Computed values

r²SCAN+rVV10 predicts that HfCl4 adsorbed on a full inhibitor layer of ethanethiol (bound by EtSH → C2H5S* + ½ H2; 6.1 per nm²) on bare W(110) (1.48 nm² cell) has a smallest separation between an Cl atom of the molecule and an H atom of an inhibitor of 2.97 Å, a Hf height of the precursor above the pristine layer's top heavy atom of 3.8 Å and a Q_Bader(adsorbate) of -0.03 e.